First-principles data

4H-silicon carbide, S on the C site adjacent to S on the C site, 4H polytype, charge 0, Cs symmetry / PBEsol at r²SCAN's lattice / mean distance from S to 3 Si neighbours (for the defect's S): 2.174 Å